According to r²SCAN, KBH4 (#166) has an energy separation ΔE to the next valence band of 0.00 eV.

At the r²SCAN level, CaSc2Ga6 (#191) shows a R(450 nm) of 56 %, a R(550 nm) of 56 %, a R(633 nm) of 56 % and a R(650 nm) of 56 %.

At the r²SCAN level, U2Tc3Si5 (P4/mnc) shows a size of the spin moment per uranium atom with spin-orbit interaction included of 1.84 μB.

At the r²SCAN level, LaAuInGa (#216) shows a R(450 nm) of 51 %, a R(550 nm) of 67 %, a R(633 nm) of 71 % and a R(650 nm) of 71 %.

At the r²SCAN level, WFe2 Laves phase shows a size of the spin moment per iron atom with spin-orbit interaction included of 2.63 μB and a net spin moment with SOC of 5.20 μB per formula unit.

According to r²SCAN shifted to the HSE06 gap with spin–orbit coupling, Cs2Rb2PuO6 (C2/m) has a calculated absorption threshold measured from the band-gap energy of 0.41 eV, a direct absorption onset at α = 10 μm⁻¹ of 4.09 eV, a linear absorption coefficient (direct transitions, 589 nm) of 0.00 per μm and an ideal solar conversion efficiency of a 0.5 micron thick PV cell without phonon-assisted absorption of 9.2 %.

At the r²SCAN+rVV10 level, SrCeBr6 (#15) shows a ΔE_hull of 42 meV atom⁻¹, a cohesion energy of 3.86 eV per atom and a mass density of 3.91 g/cm^3.

According to r²SCAN+rVV10, Tl2YGaI6 (#146) has a shortest Y–I distance of 3.01 angstrom, a shortest Ga–I distance of 3.17 angstrom and a shortest Tl–I distance of 3.47 angstrom.